Simulation summary

[r2SCAN] CaAlSnN3 (space group No. 160): hole effective mass in the heaviest direction = 10.67 m₀, splitting between the top two valence bands at the VBM = 0.41 eV, smallest vertical energy difference between the electron band and the next band near the CB edge = 1.90 eV, closest approach in energy of the top valence band to the next lower band around the VBM = 0.00 eV, magnitude of the exchange splitting of the conduction band edge = 0.00 eV, absolute VBM offset between spin channels = 0.00 eV
[r2SCAN] KICl (space group No. 139): high-frequency relative permittivity = 3.27
[r2SCAN] TiWB4 (space group No. 71): formation energy from the elements = -0.66 eV/atom
[r²SCAN+rVV10] TiTcRuSb (space group No. 99): V/N = 15.6 Å3/atom